1. amorphous-phase InGaZnO4, O atom (bonded to 2 In and 1 Zn; 3.36 Å from the defect) at an O vacancy (charge +2; the missing O was bonded to 2 In and 1 Ga; nearest metals Ga at 2.4 Å, In at 2.5 Å, In at 2.5 Å, Ga at 3.0 Å and Zn at 3.1 Å): HSE06 on r²SCAN geometries (remark: such values missed their lab check; a learned potential made the glass) quadrupole coupling C_Q of ¹⁷O 6.22 MHz